rigid-ion Morse (force field) gives K2NiF4-type calcium orthogermanate (under biaxial strain of +1.5% in the (100) plane, other dimensions fixed) a strain energy per atom of 5.995 meV per atom and a ⟨σ∥⟩ (tension positive) of 5.228 GPa.